Formula; System; Method; Remark; Result
a Si vacancy near the interface of Si3N4 on Si(001); 3.8 Å into the Si from interface 1, at a site bonded to 4 Si; HSE06 hybrid DFT; "one site in one model; the defect moves or rebonds away from this site"; "net spin magnetic moment in charge state -2 0.00 μ_B; d(Si–Si), shortest across the vacancy in the -2 charge state 2.37 Å"
missing O atom with N added, near the boundary of amorphous HfO2 on amorphous SiO2; 2.0 Å into the amorphous HfO2 from interface 1; HSE06 hybrid DFT; one site in one model; "net spin magnetic moment in charge state -1 0.00 μ_B; shortest bond length of the N atom, to Hf, charge state -1 2.128 Å; intrinsic atomic orbital charge, N atom, q = -1 -0.95 e"
near-interface oxygen vacancy in the a-Al2O3/ZnO(11-20) stack; 2.1 Å into the amorphous Al2O3 from interface 1, at a site bonded to 3 Al; HSE06 hybrid DFT; one site in one model; "net spin magnetic moment in charge state +2 0.00 μ_B; d(Al–Al), shortest across the vacancy in the +2 charge state 3.46 Å"
an adatom of Ge on free-standing monolayer 2H-MoSe2; -; HSE06 hybrid DFT; such sites, shapes and spins missed their lab check; "net spin magnetic moment (q = +2) 0.0 μ_B; d(Ge–Se) to the nearest neighbour at q = +2 2.52 Å; vertical height of Ge above the outermost atomic layer of the monolayer, charge state +2 1.52 Å; Bader partial charge on the Ge atom, cell charge +2 0.87 e; net spin magnetic moment (q = +1) 1 μ_B; d(Ge–Se) to the nearest neighbour at q = +1 2.56 Å"